Simulation summary

With DFT (LDA), we obtain for the Mn-Al-Zn compound Mn4AlZn3 [Im-3m, cubic] (remark: doubtful: it includes the strain energy of another functional's geometry) a mixing energy relative to MnAl and MnZn in the Pm-3m structure of 8.273 meV atom⁻¹.